Simulation summary

Co on Si's site in 4H-SiC (P63mc) (4H polytype, charge -2, spin 3/2, on the hexagonal site of Si, about C3v symmetry) was studied in r²SCAN on HSE06 geometries, where its N↑ − N↓ summed over all C atoms equals 0.49 electrons, its N↑ − N↓ summed over all Co atoms equals 2.30 electrons and its N↑ − N↓ summed over all Si atoms equals 0.21 electrons.